Computed values

Tl2AlInSe4 in I-42m by GGA-PBEsol (remark: doubtful: the cell and its end members may not have kept one structure) => ΔE_mix vs. I4/mcm TlInSe₂ and I4/mcm TlAlSe₂ 2.543 meV/atom